DFT results

Q: What does PET-MAD-S 1.6+D3(BJ) (machine-learned potential) give for the (100) surface of NaLi₂AgI₄ (I4̄2m) (film 6.6 angstroms in thickness)?
A: The surface energy is 0.39 J/m2.

Q: What does RS-DDH give for a substitutional Se impurity at the P site (Se_P) in KZnP (P6₃/mmc) (1 out of 8)?
A: The calculated widest gap near the Fermi level is 1.011 eV and the calculated gap between filled and empty levels is 0.000 eV.

Q: What does rVV10 give for a freestanding sheet of RhTeCl (C2/m) (number of layers: 3)?
A: The cleavage energy is 0.45 J/m2.

Q: What does r2SCAN meta-GGA give for a substitutional As impurity at the P site (As_P) in MgCrP₂O₇ (C2) (25% As-doped) (remark: doubtful)?
A: The calculated widest gap near the Fermi level is 1.502 eV.

Q: What does DFT-LDA give for the (110) surface of K₃ReH₆ (Fm3̄m) (film 9.0 angstroms in thickness)?
A: The net magnetic moment is 0.07 μB/atom.

Q: What does r2SCAN+rVV10 give for a substitutional Ag impurity at the In site (Ag_In) in indium pyrosilicate (In₂Si₂O₇) (C2/m) (1 out of 6)?
A: The net spin moment of the cell is 2 μB and the largest spin moment on one atom is 0.813 μB.

Task: estimate the DFT (PBEsol) result for Cr₃Ni (Pm3̄n).
Answer: density of states within about 0.4 eV of the Fermi level 1.378 states/eV per atom

Q: What does rev-vdW-DF2 give for the (100) surface of Zr2AlSi2 (Immm) (7.7 Å film)?
A: The work function is 4.39 eV.

Task: estimate the SCAN+rVV10 result for HfZr₂Ti₅N₈ (R3m).
Answer: density of states within about 0.4 eV of the Fermi level 0.388 states/eV per atom

Q: What does GAM give for AgSnInSe₃ (Cmcm)?
A: The calculated widest gap near the Fermi level is 1.022 eV and the calculated gap between filled and empty levels is 1.022 eV.

Task: estimate the AM05 result for the (010) surface of Cd3Zn2S3Te2 (Cm) (6.3 Å film).
Answer: ionization energy 5.53 eV

Task: estimate the r2SCAN meta-GGA result for a neutral S vacancy (V_S) (next to 1 Hf and 2 Zr) in a sheet of HfZr₂S₃Se₃ (27 atoms per supercell).
Answer: calculated widest gap near the Fermi level 1.378 eV and calculated gap between filled and empty levels 0.000 eV